compound, system, method, remark, result
a free-standing (111) film of 6 cation layers cut from monoclinic (P21/c) HfO2, "bare, doped with 1 La for Hf and 1 interstitial H per 49 Å² cell, dopants in the middle layers", r2SCAN+rVV10, not checked against measurements, solution energy (taking up hexagonal La2O3 and H2O and giving off monoclinic HfO2) 0.927 eV per La; magnitude of the change on doping in the vacuum-level step 0.05 eV
unsupported 6-cation-layer (001) slab cleaved from ferroelectric o-ZrO₂ (Pca21), "polar c axis, 1 × 2 in-plane cell, 2 OH⁻/H⁺ pairs (OH⁻ added to the positive face, H⁺ to the negative face), La_Zr and F_O co-doping at 1 and 1 per 53 Å² cell, dopants in the middle layers", r2SCAN+rVV10, not checked against measurements; includes a rearrangement of a face, solution energy (taking up hexagonal La2O3 and HF and giving off monoclinic ZrO2 and H2O) -1.001 eV per La